Computed values

According to PET-OMAD-S+D3(BJ) (machine-learned potential), ordered Cd<sub>0.75</sub>Zn<sub>0.25</sub>Se (Pm) has a ΔE vs. P21 order of 6.276 meV per atom.